Computed values

Calculations on chlorine (Cl) (Pbca, no. 61) (at 6 GPa) with rVV10 (remark: doubtful: it relaxed to a cell whose proportions differ from the given one's by over 8%) yield a hole effective mass (harmonic mean over directions) of 1.413 m₀.
Calculations on Mo3WTe8 (Imm2, no. 44) (-0.8% uniaxial strain along [100]) with rev-vdW-DF2 (remark: doubtful) yield a hole effective mass (harmonic mean over directions) of 1.588 m₀.
With vdW-DF2, we obtain for TiWO5 (Pmc21) (+1.5% uniaxial strain along [100], other dimensions held) (remark: doubtful) a hole effective mass (harmonic mean over directions) of 4.891 m₀.
With GGA-PBEsol, we obtain for BiInF6 (R-3, no. 148) (remark: doubtful: it relaxed to a cell whose proportions differ from the given one's by over 8%) a hole effective mass (harmonic mean over directions) of 1.312 m₀, a Voigt–Reuss–Hill shear modulus of 12.51 GPa, a Young's modulus (Voigt–Reuss–Hill average) of 26.26 GPa, a single-crystal elastic constant C11 of 22.95 GPa and a single-crystal elastic constant C12 of -7.90 GPa.